- (0001)-oriented InSbTe3 surface [P321]: r²SCAN+rVV10 ionization potential (IP) 5.3 eV
- (001)-oriented SnZrS3 surface [Pnma]: r²SCAN+rVV10 ionization potential (IP) 5.7 eV
- (0001)-oriented SrLi4Sb2 surface [R-3m]: r²SCAN+rVV10 ionization potential (IP) 3.4 eV
- (10-10)-oriented AlBe3CuO5 surface [P6_3mc]: r²SCAN+U ionization potential (IP) 4.8 eV
- (111)-oriented spinel Al2ZnSe4 surface: r2SCAN ionization potential (IP) 5.5 eV
- Ge2SiO6 [Ibam], (110) surface: r2SCAN ionization potential (IP) 8.2 eV
- (100)-oriented AlSbO4 surface [Cmmm]: r2SCAN ionization potential (IP) 8.1 eV
- (001)-oriented V2NiO6 surface [C2/m]: r²SCAN+U+rVV10 ionization potential (IP) 7.1 eV
- TaMoS4 [Pmma], (100) surface: r2SCAN ionization potential (IP) 6.2 eV
- (010)-oriented SnLa3CsTe3 surface [Pmmn]: r²SCAN+rVV10 ionization potential (IP) 0.9 eV
- (111)-oriented elpasolite CrNaRb2F6 surface: r²SCAN+U ionization potential (IP) 4.3 eV
- (001)-oriented brannerite-type V2ZnO6 surface [C2/m]: r²SCAN+U+rVV10 ionization potential (IP) 7.0 eV